Computed values

| Formula | Space group | Functional | Result |
|---|---|---|---|
| CdSnGeSb2 | Imma | r²SCAN+rVV10 | calculated bandgap energy 0.00 eV |
| Hg3 Pb1 Rb6 Sn2 | No. 63 | r²SCAN+rVV10 | volume per atom 38.8 Å3/atom |